orthorhombic LaGaO₃ (Pnma); DFT (r2SCAN); hole effective mass in the heaviest direction 2.34 m0; energy separation between the highest and second-highest valence bands at the VBM k-point 0.00 eV; minimum CB to CB+1 separation ΔE_min around the CBM 0.50 eV; minimum splitting between the top two valence bands near the VBM 0.00 eV; absolute CBM offset between spin channels 0.00 eV; absolute VBM offset between spin channels 0.00 eV
TiSe₃ (P2₁/m); r2SCAN+rVV10; hole effective mass in the heaviest direction 12.65 m0; hole density-of-states effective mass 1.51 m0; energy separation between the highest and second-highest valence bands at the VBM k-point 0.05 eV; minimum splitting between the top two valence bands near the VBM 0.00 eV